DFT (LDA) run on Hf2MnIn in P4/mmm, (110) surface, 8.9 Å film finished: vacuum work function = 4.2 eV
vdW-DF3-opt2 run on CaGa2Pt2 in P4/nmm, no. 129, (100) facet, 8.2 Å film finished: vacuum work function = 4.0 eV
OFR2 run on CaCuO2 in P4/mmm, no. 123, iron atom occupying a calcium lattice site, 1 in 8 (remark: doubtful: it includes the strain energy of another functional's geometry) finished: substitution energy = 4.8 eV
optB86b-vdW run on Al3Ga3N5P in Pm, no. 6, neutral nitrogen vacancy (site 5 of 5), 24-atom cell, from the pure elements (remark: doubtful: it includes the strain energy of another functional's geometry) finished: E_form = 4.0 eV